{"formula": "rutile TiO₂/GeO₂ (100) superlattice", "case": "1 and 3 cation planes in turn, stress-free", "xc": "r2SCAN+rVV10", "remark": "not checked against measurements", "relative energy vs. 0.25 rutile TiO₂ + 0.75 rutile GeO₂ [meV per formula unit]": 12.1}
{"formula": "rutile TiO2 with 6 Ge for Ti in 8 formula units", "case": "one quasi-random cell, stress-free", "xc": "LDA", "remark": "not checked against measurements", "relative energy vs. 0.25 rutile TiO₂ + 0.75 rutile GeO₂ [meV per formula unit]": 73.9}